crystal, symmetry, theory, remark, bulk modulus B [GPa]
Re2FeSn3, "Cmmm, orthorhombic", PBEsol, -, 157
IrSbAs, "P21/c, monoclinic", PET-OMAD-S (machine-learned potential), -, 139
MgAu6In, P-6m2, PET-OMAD-S (machine-learned potential), -, 131
CeNiAs, "P63/mmc, hexagonal", PBEsol, -, 116
ordered Sn0.25Ge0.75S0.25Se0.75, "R3m, rhombohedral", PET-OMat-S (machine-learned potential), -, 34
Hf3Sb, Pm-3m, PBEsol, -, 122
ordered MgSe0.8Te0.2, "R3m, rhombohedral", PET-OMat-S (machine-learned potential), -, 42
LaTeF, "P-6m2, hexagonal", PBEsol, -, 77
Cs3Br2I, "P-3m1, trigonal", PBEsol, -, 12
ordered TaTe0.25Se1.75, "P3m1, trigonal", rVV10, -, 40
Fr2AgScBr2Cl4, I4/mmm, PET-MAD-S 1.6 (machine-learned potential), -, 26
AuAlSe2, "P42/m, tetragonal", PET-MAD-S 1.6 (machine-learned potential), -, 13
HfTi2Zn3, "P-3m1, trigonal", PET-OMat-S (machine-learned potential), -, 113
ordered LaLuP0.5Sb0.5Bi, "P2/m, monoclinic", PET-OMAD-S (machine-learned potential), -, 52
TiAuZn2, Fm-3m, HSE06, -, 129
Ni3FeAl4, P4/mmm, PBEsol, -, 178
InSnSb, "P3m1, trigonal", HSE06, -, 37
ordered W0.5Mo0.5O3, "R3m, rhombohedral", revPBE0, -, 120
MgLaCu2P2, "P-3m1, trigonal", N12, doubtful: it relaxed to a cell whose proportions differ from the given one's by over 8%, 104
ordered TiPtCuIn0.5Al0.5, "P-4m2, tetragonal", PET-OMat-S (machine-learned potential), -, 150
ordered Hf1.5Zr0.5In, "P-3m1, trigonal", PBEsol, -, 114
zinc-blende Si0.5Ge0.5, -, PBEsol, -, 81
ScCoZn, "Imma, orthorhombic", HSE06, -, 119
TaPt2Se5Te, "Cm, monoclinic", rVV10, -, 44
Sc3Ir2Ni, "Cmmm, orthorhombic", PBEsol, -, 159
MgHgS2, P-4m2, PET-OMAD-S (machine-learned potential), -, 57
Zn2In, Cmcm, HSE12, doubtful: the cell is unstable against strain in DFT, 59
Na8Se3O, "Pm-3m, cubic", PBEsol, -, 28
WNiPt3, "Cm, monoclinic", PET-OMat-S (machine-learned potential), -, 255
TaHfInC, "P-6m2, hexagonal", HSE06, -, 168
MnW5Si2, P-4m2, PBEsol, -, 291
ordered PtS0.5SeTe0.5, "P3m1, trigonal", BEEF-vdW, -, 24